Simulation summary

AlB2-type yttrium diboride, Re_{Y} center, on 1 of 18 sublattice sites | HSE06 | DOS near EF (about ±0.4 eV): 0.218 states/eV per atom
Pd14ZnAs (space group No. 38), neutral Zn_{Pd} center (site 1 of 7), simulation box of 32 atoms | optB88-vdW | DOS near EF (about ±0.4 eV): 1.031 states/eV per atom
InGa2AlP4 (space group No. 1), neutral In_{Al} center, relative to the pure elements, supercell of 48 atoms | r2SCAN | E_f: 0.83 eV
CaIrIn4 (space group No. 51), (001) face, 22.3-Å-thick slab | HSEsol | computed bandgap energy: 0.00 eV
SrRhAs (space group No. 194), neutral As_{i} center, relative to the pure elements, supercell of 24 atoms | PET-OMat-S (machine-learned potential) | E_f: 0.61 eV
Hf2IrCo2 (space group No. 127) | optB86b-vdW | DOS near EF (about ±0.2 eV): 0.836 states/eV per atom
FePd3Cu (space group No. 63) | r2SCAN | DOS near EF (about ±0.2 eV): 0.453 states/eV per atom | spin polarisation near the Fermi level: -41.76 % | largest atomic spin magnetic moment: 3.516 Bohr magnetons
RuSn (space group No. 221), (110) face, 4.5-Å-thick slab | r2SCAN | computed bandgap energy: 0.00 eV
Hg2Zn3Se3Te2 (space group No. 8), In_{Zn} center (site 1 of 3), on 1 of 9 sublattice sites | HSE06 (remark: doubtful: it includes the strain energy of another functional's geometry) | substitutional energy: 1.29 eV
BeSiAs2 (space group No. 31) | LDA (VWN) | computed bandgap energy: 0.34 eV
Pt4Pd3 (space group No. 71) | PBEsol | DOS near EF (about ±0.2 eV): 1.911 states/eV per atom
BaY2NiO5 (space group No. 71), (100) face, 3.7-Å-thick slab | r2SCAN (remark: not the ground state) | surface energy γ: 1.15 J/m2
In2BiSb (space group No. 115) | RPA@r²SCAN | E_mix (ref. InSb and InBi, both F-43m): 9.242 meV/atom
Cs2LiMnO4 (space group No. 36) | HSE06 | cell length a: 5.989 Å | b-axis lattice constant: 12.28 Å | unit cell dimension c: 8.206 Å
HfZrTa2Ge2 (space group No. 107), vanadium substitutional on tantalum, on 1 of 10 sublattice sites | rev-vdW-DF2 (remark: doubtful: it includes the strain energy of another functional's geometry) | substitutional energy: -0.18 eV
RuIr3Co3 (space group P63/m), neutral Ru vacancy, 28-atom cell | PBEsol | average outward displacement of the defect's nearest neighbors: -0.022 Å | maximum host-atom displacement: 0.050 Å
Ba2Sc2O5 (space group No. 8), F_{O} center (4-fold site), on 1 of 20 sublattice sites | HSE06 (remark: doubtful: the cell, or its vacuum, may be too small for this result) | substitutional energy: 0.46 eV
PdGeBi (space group No. 12), (001) face, 15.0-Å-thick slab | optPBE-vdW (remark: doubtful: it includes the strain energy of another functional's geometry) | surface energy γ: 0.63 J/m2
AgZnGaTe3 (space group No. 1) | HSE06 (remark: doubtful) | hole eff. mass (directional harmonic avg.): 0.232 m0
YRhAu2 (space group No. 123), neutral Vac_{Rh} center, simulation box of 32 atoms | PBEsol | DOS near EF (about ±0.4 eV): 0.331 states/eV per atom
Mo3VS6Se2 (space group No. 156), neutral Va_{Mo} center (site 2 of 3), relative to the pure elements, supercell of 36 atoms | r²SCAN+D3(BJ) (remark: doubtful: it includes the strain energy of another functional's geometry) | E_f: 6.11 eV
LaRuGe3 (space group No. 107) | MACE-MPA-0 (machine-learned potential) | average volume per atom: 20.4 A^3/atom
YHSe2, neutral Se vacancy (4-fold site) in a sheet, 32-atom cell | r²SCAN+D3(BJ)-ATM | computed largest energy gap near the Fermi level: 1.739 eV | computed HOMO-LUMO gap: 0.540 eV
Pb2ZnHgTe4 (space group No. 10) | HSE06 | computed bandgap energy: 0.00 eV
ZrSeHI (space group No. 160), 2D slab, 1 ML | rev-vdW-DF2 (remark: doubtful) | E_vac − E_VBM: 4.67 eV
AlB2As3 (space group No. 156), neutral As_{Al} center, relative to the pure elements, supercell of 54 atoms | HSE06 (remark: doubtful: it includes the strain energy of another functional's geometry) | E_f: 2.22 eV
BaCaGe (space group Pnma), (100) surface, 4.2 Å film | PBEsol | conduction band minimum below the vacuum level: 2.14 eV
H4MnPO5F (space group No. 2), neutral Vac_{H} center (site 2 of 4), simulation box of 24 atoms | PBEsol+DMFT | largest local d moment surviving at long times in the paramagnet: 4.863 Bohr magnetons | max. instantaneous d moment: 4.877 Bohr magnetons
Ti6GaC (space group No. 148), (11-20) face, 11.6-Å-thick slab | HSE06 | WF: 3.51 eV
Al5PSb4 (space group No. 160), (11-20) face, 6.4-Å-thick slab | N12 (remark: doubtful: the gap is so narrow that the bands may be crossed or inverted) | computed bandgap energy: 0.09 eV
barium hexaboride (space group No. 221) | r2SCAN | formation energy: -0.50 eV per atom [experiment: formation enthalpy = -79.6 kcal/mol (298 K)]
V5Al3 (space group No. 119), (100) face, 3.7-Å-thick slab | HSE06 | computed bandgap energy: 0.00 eV